First-principles data

We ran r²SCAN+rVV10 on orthorhombic ordered Ga0.5Al0.5Cl2 in Pnna and found that its distance between the nearest aluminum and chlorine atoms is 2.15 angstrom and its distance between the nearest gallium and chlorine atoms is 3.09 angstrom.